When BaTiO3 (Cmcm) (at 4 GPa) is calculated with PBEsol+U (remark: doubtful: it includes the strain energy of another functional's geometry), the enthalpy difference with respect to the Pm3̄m structure is 239.3 meV/atom.
When SrSnO3 (Imma) (at 2.5 GPa) is calculated with rigid-ion Morse (force field), the enthalpy difference with respect to the Pm3̄m structure is -5.15 meV/atom.
We ran GGA-PBEsol on AlS₃Y (P6₃/mmc, no. 194) (under an applied pressure of 2.5 GPa) and found that its enthalpy difference with respect to the Pm3̄m structure is -334.9 meV/atom.